First-principles data

Cd1 Te2 Zn1 in Pmm2, +2% (001) biaxial strain, out-of-plane dimension fixed by HSE06 → mean NN distance 2.766 Å, minimum first-shell coordination distance d_min of Te 2.721 Å, maximum distance from Te to its first-shell neighbors 2.859 Å